Calculated properties

When the gas-phase reaction MoO2Br2 + Si(NH2)3 → MoOBr2 + Si(O)(NH2)3 (second reactant: a molecular model of a K centre, which is a threefold Si with an unpaired electron; surface modeled: silicon nitride) is calculated with ωB97X-D3(BJ), the R_Mo–O (reacting bond in reactant 1) is 1.66 angstrom, the Mo–O Mayer bond order in the first reactant (reacting bond) is 2.00 and the atomic charge of Mo in the first reactant from Hirshfeld population analysis is 0.83 e.

When the reactant complex of the gas-phase reaction MoH2Cp2 + HOSiH2OSiH2OH → MoH(OSiH2OSiH2OH)Cp2 + H2 (singlet; path: direct proton transfer from the second OH; second reactant: a molecular model of a pair of neighbouring silanols; surface modeled: silica) is calculated with ωB97X-D3(BJ), the Mo–O separation for the bond created by the reaction is 3.66 angstrom, the Mayer bond order (MBO) of the Mo–O bond created during the reaction is 0.00, the internuclear distance R(H–H) of the bond created by the reaction is 1.91 angstrom, the Mayer bond index for the H-H bond formed by the reaction is 0.04, the H–O separation for the bond created by the reaction is 4.14 angstrom and the Mayer bond order (MBO) of the H–O bond created during the reaction is 0.00.